formula  space group  case  method  remark  result  experiment
YCu  Pm-3m  (110) surface, slab: large  RPBE  -  adsorption energy of H2O calculated with the RPBE functional -0.58 eV; adsorption energy of NH3 calculated with the RPBE functional -0.63 eV; ΔE_H2O* − ΔE_NH3* calculated with RPBE 0.051 eV  -
Ag2GeK2S4  Fddd  -  r2SCAN+rVV10  -  modulus of elasticity in shear 13 GPa; modulus of elasticity in tension 34 GPa  -
HgZn2Te3  Cc  -  an optimally tuned hybrid (PBE-based, with a spin-orbit correction)  -  calculated band gap indirectness (E_dir − Eg) from the optimally tuned hybrid 0.00 eV  -
Zr3Ga3C5  P63/mmc  -  PBEsol  -  mean atomic volume 12.3 Å³/atom  -
MgO4Ti2  Cmcm  spin-paired calculation  r2SCAN  -  crystal density 4.48 g/cm³; atomization energy per atom 6.27 eV per atom; density of states at the Fermi energy 0.331 per eV per atom  MgO4Ti2 (spinel, Fd-3m): density = 4.05 g/cm³ (pycnometry)
CdMg2S4Zn  Pmn21  -  r2SCAN  -  r2SCAN electronic dielectric constant 4.50  -
Mo2O6V  P42/mnm  -  r2SCAN  -  formation enthalpy -2.27 eV per atom  -
AgTe2Y  P-421m  -  r2SCAN+rVV10  -  crystal density 6.40 g/cm³; energy above the convex hull of competing phases 2 meV/atom; atomization energy per atom 4.21 eV per atom  density = 6.45 g/cm³ (tetragonal, AgGdTe2 type, X-ray)
MgP2Sn  I-42d  -  r2SCAN  -  mean atomic volume 25.0 Å³/atom  -
Ag8Y  I4/mmm  slab: large  r2SCAN  −1.25 eV on another face  energy of adsorption of NH3 (r²SCAN meta-GGA) -0.48 eV  -
Ca6Sn2O  Fm-3m  -  r2SCAN+rVV10  -  modulus of elasticity in shear 40 GPa; modulus of elasticity in tension 93 GPa  -
CuSbS  Pnma  -  r2SCAN+rVV10  -  formation enthalpy -0.20 eV per atom  -